Computed values

crystal; space group; case; method; remark; result
Sn₆Cu₂Au₃Co; C2/m; (100) surface, 13.0-Å-thick slab; DFT (PBEsol); -; average DOS within approximately ±0.2 eV of the Fermi level 0.518 states/eV per atom
PtMn; P4/mmm; W substituting for Pt, 1 in 16; DFT (PBEsol); -; net magnetic moment of the simulation cell (spin only) 0.000 μ_B
Ti₅CsSe₈; C2/m; -; r2SCAN meta-GGA; -; "a 19.13 Å; unit-cell edge length b 3.652 Å; c-axis lattice parameter 9.253 Å"
Sn₂SrSe₃; Pmc2₁; (110) surface, 11.3-Å-thick slab; HISS; -; E_vac − E_VBM 4.57 eV
AlCsCl₄; Pnma; (100) surface, 5.8-Å-thick slab; DFT (PBEsol); -; conduction band minimum below the vacuum level 1.91 eV
InCo₄Se₈; F4̄3m; bismuth incorporated on the indium sublattice (Bi_In), 1 out of 4; DFT (PBEsol); -; substitutional energy 1.10 eV
Ge₇Si₉; Cm; neutral silicon vacancy (V_Si) (site 4 of 9), 48-atom supercell, Ge-rich conditions; vdW-DF2; doubtful: it includes the strain energy of another functional's geometry; E_form 2.80 eV
Hf2TaNbN2; P4mm; -; DFT (PBEsol); -; V/N 13.8 Å3/atom